Computed values

* uncharged aqueous species [MoO₂(C₂H₄NO₂)(OH)(H₂O)], octahedral, singlet, ligand bound by 1 O on N and 1 carbonyl O, protonated at amide N; ligand, in any protonation state: acetohydroxamate: B3LYP-D4/C-PCM with 12 explicit outer waters mean bond length from Mo to the ligand's O on N 2.026 Å, mean bond length from Mo to the ligand's carbonyl O 2.242 Å, average Mo–O(oxo) bond length 1.726 angstrom, average Mo–O distance to the hydroxo ligands 1.857 angstrom, mean Mo–O(aqua) distance 2.318 angstrom, H-bond count with outer waters (solute as donor) 4